DFT results

r2SCAN predicts that C on Si's site near the interface of nitrided SiO2 on 4H-SiC(11-20) (0.9 Å into the 4H-SiC from interface 2, at a site bonded to 1 C + 2 N + 1 O) (remark: one site in one model; one charge is only metastable; the same calculation in HSE06 missed its lab check) has an ε(+1/0) − E_VBM, 4H-SiC of -0.24 eV, an ε(0/-1) − E_VBM, 4H-SiC of 3.01 eV and an ε(-1/-2) − E_VBM, 4H-SiC of 3.44 eV.